HSE06 hybrid DFT gives the CoNi$_3$(10-10) surface [R-3m, #166] (6.4 Å film) a computed band gap of 0.0 eV.

SOGGA predicts that a neutral Li-on-Mn antisite in LiMnO2 [Fddd] (32-atom cell) has a net spin moment of the cell of 4.002 μB and a largest spin moment on one atom of 3.474 μB.

DFT (PBEsol) gives CoPdSb$_2$ [P-3m1, #164] an elastic constant C13 of 96.22 GPa, an elastic constant C33 of 216.7 GPa, an elastic constant C44 of 64.69 GPa, a Poisson's ratio (Hill average) of 0.328, a longitudinal speed of sound in a polycrystal of 4.691 km/s and a transverse speed of sound in a polycrystal of 2.375 km/s.

r2SCAN meta-GGA gives the Y$_2$Pt$_6$P(10-11) surface [R-3m, #166] (14.0 Å film) a work function of 4.1 eV.

HISS gives the CoCu$_4$Al$_5$(0 1 0) surface [C2/m, #12] (8.0 Å film) a computed band gap of 0.0 eV.

rMS-RPBEl gives the (010) surface of Ti2TaMo6 [C2/m] (13.2 Å film) (remark: doubtful: it includes the strain energy of another functional's geometry) a surface energy of 2.8 J/m2.

HSE06 hybrid DFT predicts that the BaSiTe$_3$(1 0 0) surface [P-1, #2] (22.6 Å film) has an ionization potential of 5.1 eV.

HISS+SOC predicts that InGaTe$_3$ [C2, #5] has a computed smallest direct gap of 1.275 eV.

TM gives $\mathrm{Hf_{i}}$ (q = 0) in HfRe$_3$S$_4$Te$_4$ [R3m, #160] (24-atom cell) a density of states within about 0.4 eV of the Fermi level of 0.388 states/eV per atom.

r2SCAN meta-GGA gives Bi2MoO6 [Aea2] a formation energy of -1.8 eV/atom.

HLE16 predicts that $\mathrm{V_{In}}$ (q = 0) (site 2 of 4) in In$_4$Ga$_3$P$_6$As [Imm2, #44] (28-atom cell) has a computed widest gap near the Fermi level of 0.303 eV and a computed gap between filled and empty levels of 0.000 eV.

vdW-DF2 gives a sheet of Y2CI2 an electron affinity of 4.8 eV.